Computed values

low-density a-InGaZnO$_4$ (ρ = 4.75 g/cm³), O atom (bonded to 2 In and 1 Zn; 3.10 Å from the defect) at an O vacancy holding two H (charge +2; as one H on metal and a hydroxyl; the missing O was bonded to 2 In and 1 Ga; nearest metals Ga at 1.7 Å, In at 2.0 Å, In at 2.4 Å, Ga at 3.3 Å and Zn at 3.8 Å)
functional: LAK on r2SCAN geometries
remark: such values missed their lab check; a learned potential made the glass
¹⁷O NMR quadrupolar coupling parameter C_Q: 4.98 MHz